compound  symmetry  system  functional  result
rhombohedral V₂WNb₂  R-3m  fixed V₂WMn₂ cell  PBEsol+DMFT  maximum dynamically screened moment of a d shell in the paramagnetic state 0.149 Bohr magnetons; largest unscreened (instantaneous) d-shell local moment 1.789 Bohr magnetons; mass enhancement factor 1.133
monoclinic CdMnTe₂  Cm  biaxially strained by +2% in the (001) plane, cell otherwise fixed  DFT (LDA)  magnetic moment 0.00 μ_B/atom